{"formula": "Ce3 Rb4 S8 Y1", "sg": "R-3m", "xc": "r2SCAN+rVV10 shifted to the HSE06 gap", "static refractive index n(0)": 1.99, "electronic dielectric constant": 3.98, "n(589 nm)": 2.05, "optical birefringence (λ → ∞)": 0.086, "optical anisotropy Δn (589 nm)": 0.100, "Abbe number": 24}
{"formula": "Pb5(AsO4)3Cl", "sg": "P63/m", "xc": "r2SCAN shifted to the HSE06 gap", "static refractive index n(0)": 2.07, "electronic dielectric constant": 4.28, "n(589 nm)": 2.13, "optical birefringence (λ → ∞)": 0.012, "optical anisotropy Δn (589 nm)": 0.013, "Abbe number": 26, "experiment": "refractive index 2.12 (mimetite, at 589 nm), size of the birefringence 0.015 (mimetite, single crystal, at 589 nm)"}
{"formula": "O7 P2 Sn1 Zn1", "sg": "P-1", "xc": "r2SCAN shifted to the HSE06 gap", "static refractive index n(0)": 1.74, "electronic dielectric constant": 3.03, "n(589 nm)": 1.78, "optical birefringence (λ → ∞)": 0.094, "optical anisotropy Δn (589 nm)": 0.118, "Abbe number": 29}
{"formula": "Mg14 O16 Sr1 V1", "sg": "Pmmm", "xc": "r2SCAN+U shifted to the HSE06 gap", "static refractive index n(0)": 1.76, "electronic dielectric constant": 3.10, "n(589 nm)": 1.78, "optical birefringence (λ → ∞)": 0.022, "optical anisotropy Δn (589 nm)": 0.024, "lowest photon energy with direct absorption coefficient α_dir ≥ 1 μm⁻¹ [eV]": 4.80}
{"formula": "Ce1 O8 Pa2 Pb1", "sg": "I-4m2", "xc": "r2SCAN shifted to the HSE06 gap", "static refractive index n(0)": 2.49, "electronic dielectric constant": 6.21, "n(589 nm)": 2.48, "optical birefringence (λ → ∞)": 0.004, "optical anisotropy Δn (589 nm)": 0.057, "lowest photon energy with direct absorption coefficient α_dir ≥ 1 μm⁻¹ [eV]": 1.54}
{"formula": "NbC2H6SeCl5", "sg": "Cmc21", "xc": "r2SCAN+rVV10 shifted to the HSE06 gap", "static refractive index n(0)": 1.99, "electronic dielectric constant": 3.97, "n(589 nm)": 2.13, "optical birefringence (λ → ∞)": 0.068, "optical anisotropy Δn (589 nm)": 0.091, "lowest photon energy with direct absorption coefficient α_dir ≥ 1 μm⁻¹ [eV]": 2.66}
{"formula": "Au1 Cs1 Te1", "sg": "Pmma", "xc": "r2SCAN+rVV10 shifted to the HSE06 gap", "static refractive index n(0)": 2.45, "electronic dielectric constant": 5.99, "n(589 nm)": 2.80, "optical birefringence (λ → ∞)": 0.584, "optical anisotropy Δn (589 nm)": 1.066, "lowest photon energy with direct absorption coefficient α_dir ≥ 1 μm⁻¹ [eV]": 2.29}
{"formula": "Mn2SnSe4", "sg": "Pnma", "xc": "r2SCAN+rVV10 shifted to the HSE06 gap", "static refractive index n(0)": 2.82, "electronic dielectric constant": 7.95, "n(589 nm)": 3.21, "optical birefringence (λ → ∞)": 0.247, "optical anisotropy Δn (589 nm)": 0.333, "lowest photon energy with direct absorption coefficient α_dir ≥ 1 μm⁻¹ [eV]": 1.64}
{"formula": "Ca2 N1 O3 P1", "sg": "Pnma", "xc": "r2SCAN shifted to the HSE06 gap", "static refractive index n(0)": 1.82, "electronic dielectric constant": 3.32, "n(589 nm)": 1.85, "optical birefringence (λ → ∞)": 0.046, "optical anisotropy Δn (589 nm)": 0.048, "Abbe number": 47}
{"formula": "La4 O12 Zr3", "sg": "P-1", "xc": "r2SCAN shifted to the HSE06 gap", "static refractive index n(0)": 2.01, "electronic dielectric constant": 4.06, "n(589 nm)": 2.05, "optical birefringence (λ → ∞)": 0.044, "optical anisotropy Δn (589 nm)": 0.048, "Abbe number": 39}
{"formula": "Bi3 Cl4 Lu1 O4", "sg": "Amm2", "xc": "r2SCAN+rVV10 shifted to the HSE06 gap", "static refractive index n(0)": 2.24, "electronic dielectric constant": 5.04, "n(589 nm)": 2.32, "optical birefringence (λ → ∞)": 0.136, "optical anisotropy Δn (589 nm)": 0.150, "Abbe number": 25}
{"formula": "Bi2 O24 P6 V3", "sg": "P1", "xc": "r2SCAN+U shifted to the HSE06 gap", "static refractive index n(0)": 1.94, "electronic dielectric constant": 3.77, "n(589 nm)": 2.24, "optical birefringence (λ → ∞)": 0.099, "optical anisotropy Δn (589 nm)": 0.588, "lowest photon energy with direct absorption coefficient α_dir ≥ 1 μm⁻¹ [eV]": 2.14}
{"formula": "K1 O8 Pu1 S2", "sg": "P-1", "xc": "r2SCAN shifted to the HSE06 gap", "static refractive index n(0)": 1.66, "electronic dielectric constant": 2.75, "n(589 nm)": 1.67, "optical birefringence (λ → ∞)": 0.037, "optical anisotropy Δn (589 nm)": 0.041, "Abbe number": 70}
{"formula": "Br8 La2 Sn1", "sg": "C2/m", "xc": "r2SCAN+rVV10 shifted to the HSE06 gap", "static refractive index n(0)": 2.12, "electronic dielectric constant": 4.47, "n(589 nm)": 2.21, "optical birefringence (λ → ∞)": 0.149, "optical anisotropy Δn (589 nm)": 0.184, "Abbe number": 15}
{"formula": "Ba2NpSnS6", "sg": "P21/c", "xc": "r2SCAN+rVV10 shifted to the HSE06 gap", "static refractive index n(0)": 2.55, "electronic dielectric constant": 6.48, "n(589 nm)": 2.97, "optical birefringence (λ → ∞)": 0.016, "optical anisotropy Δn (589 nm)": 0.089, "lowest photon energy with direct absorption coefficient α_dir ≥ 1 μm⁻¹ [eV]": 2.13}
{"formula": "Br2 Cd1 Cl2 In2", "sg": "C2/m", "xc": "r2SCAN+rVV10 shifted to the HSE06 gap", "static refractive index n(0)": 2.18, "electronic dielectric constant": 4.76, "n(589 nm)": 2.32, "optical birefringence (λ → ∞)": 0.108, "optical anisotropy Δn (589 nm)": 0.148, "Abbe number": 11}
{"formula": "Cl1 F3 Rb4", "sg": "Cmmm", "xc": "r2SCAN+rVV10 shifted to the HSE06 gap", "static refractive index n(0)": 1.48, "electronic dielectric constant": 2.20, "n(589 nm)": 1.50, "optical birefringence (λ → ∞)": 0.005, "optical anisotropy Δn (589 nm)": 0.005, "Abbe number": 70}
{"formula": "Cl13 Li1 Mo6", "sg": "P-1", "xc": "r2SCAN+U shifted to the HSE06 gap", "static refractive index n(0)": 2.24, "electronic dielectric constant": 5.04, "n(589 nm)": 2.40, "optical birefringence (λ → ∞)": 0.026, "optical anisotropy Δn (589 nm)": 0.035, "Abbe number": 10}
{"formula": "TlLaBr", "sg": "P-3m1", "xc": "r2SCAN+rVV10 shifted to the HSE06 gap", "static refractive index n(0)": 3.52, "electronic dielectric constant": 12.4, "n(589 nm)": 3.97, "optical birefringence (λ → ∞)": 0.361, "optical anisotropy Δn (589 nm)": 0.532, "lowest photon energy with direct absorption coefficient α_dir ≥ 1 μm⁻¹ [eV]": 1.37}
{"formula": "Br2 Cl1 Fe1", "sg": "Imm2", "xc": "r2SCAN+U+rVV10 shifted to the HSE06 gap", "static refractive index n(0)": 2.16, "electronic dielectric constant": 4.66, "n(589 nm)": 2.39, "optical birefringence (λ → ∞)": 0.188, "optical anisotropy Δn (589 nm)": 0.278, "lowest photon energy with direct absorption coefficient α_dir ≥ 1 μm⁻¹ [eV]": 2.65}
{"formula": "Al2 B28 Be1", "sg": "P1", "xc": "r2SCAN shifted to the HSE06 gap", "static refractive index n(0)": 2.93, "electronic dielectric constant": 8.58, "n(589 nm)": 3.19, "optical birefringence (λ → ∞)": 0.074, "optical anisotropy Δn (589 nm)": 0.101, "lowest photon energy with direct absorption coefficient α_dir ≥ 1 μm⁻¹ [eV]": 2.01}
{"formula": "K2Rh2NpSe6", "sg": "C2/m", "xc": "r2SCAN+rVV10 shifted to the HSE06 gap", "static refractive index n(0)": 2.91, "electronic dielectric constant": 8.46, "n(589 nm)": 3.72, "optical birefringence (λ → ∞)": 0.475, "optical anisotropy Δn (589 nm)": 1.217, "lowest photon energy with direct absorption coefficient α_dir ≥ 1 μm⁻¹ [eV]": 1.87}
{"formula": "In2 Mg1 Se4", "sg": "P-42m", "xc": "r2SCAN+rVV10 shifted to the HSE06 gap", "static refractive index n(0)": 2.46, "electronic dielectric constant": 6.07, "n(589 nm)": 2.76, "optical birefringence (λ → ∞)": 0.031, "optical anisotropy Δn (589 nm)": 0.033, "lowest photon energy with direct absorption coefficient α_dir ≥ 1 μm⁻¹ [eV]": 2.11}
{"formula": "C14H42CdN4O16", "sg": "C2", "xc": "r2SCAN+rVV10 shifted to the HSE06 gap", "static refractive index n(0)": 1.57, "electronic dielectric constant": 2.48, "n(589 nm)": 1.59, "optical birefringence (λ → ∞)": 0.054, "optical anisotropy Δn (589 nm)": 0.057, "Abbe number": 61}